First-principles data

amorphous InGaZnO4 quenched at 3 K/ps, O atom (bonded to 3 In and 1 Zn; 2.67 Å from the defect) at interstitial H (charge -1; as H on metal; nearest metals In at 1.8 Å, Zn at 1.9 Å, Zn at 2.1 Å, Zn at 2.3 Å and In at 3.2 Å) / r²SCAN (remark: such values missed their lab check; a learned potential made the glass; usually not the lowest form at this charge; includes a lasting rearrangement of the glass) / ¹⁷O quadrupole coupling constant (C_Q) 2.11 MHz / asymmetry parameter of the nuclear quadrupole interaction 0.62